Simulation summary

Calculations on COOH on the (110) surface of molybdenum precovered with 5.3 iodine atoms per nm² (1.12 nm² cell) with rev-vdW-DF2 yield a shortest adsorbate-to-substrate O–Mo bond distance of 2.15 angstrom, a shortest adsorbate-to-substrate C–Mo bond distance of 2.10 angstrom, a maximum O-C bond length within the adsorbate of 1.35 angstrom and a d(O–H) in the adsorbate of 0.98 angstrom.